Computed values

Co2WSi3 (space group P-4m2)
functional: DFT-PBEsol
GH: 108.6 GPa
Hill-averaged Young's modulus: 279.0 GPa
C11: 387.2 GPa
C12: 108.7 GPa
C13: 145.6 GPa
C33: 366.0 GPa

Be4ZnCd3Se8 (space group P1)
functional: MACE-MPA-0 (machine-learned potential)
GH: 28.05 GPa
Hill-averaged Young's modulus: 72.68 GPa
maximum zone-centre vibrational frequency of the computational cell: 491.2 cm^-1
mixing energy relative to BeZnSe2 and BeCdSe2 in the Pna21 structure: 4.827 meV per atom
ν (Hill average): 0.295
vL (polycrystal): 4.407 km s⁻¹